- purple plague (AuAl2): GGA-PBEsol magnetic moment 0.00 μB/atom
- YV31C32 (Pm-3m, cubic): r²SCAN magnetic moment 0.01 μB/atom
- TaNbO5 (Pmc21), (011) surface: r²SCAN+rVV10 surface energy 1.03 J/m2
- MgIn4As4Te (P-3m1, trigonal): r²SCAN+rVV10 volume 29.0 Å³/atom
- ThHf5N8 (P4332, cubic): r²SCAN magnetic moment 0.00 μB/atom
- InAlO3 (Pnma), interstitial H: derived from HSE06, and from a hydrogen-like model (on r²SCAN's band mass), and from the study of a defect (r²SCAN, against HSE06's band edges) formation energy of H⁺ at hydrogen's donor level 1.91 eV
- Gd2GeO5 (P21/c, monoclinic): r²SCAN+rVV10 shear modulus 57 GPa, Young's modulus 149 GPa
- BaSrPdTiO6 (F-43m): r²SCAN+rVV10 volume 12.3 Å³/atom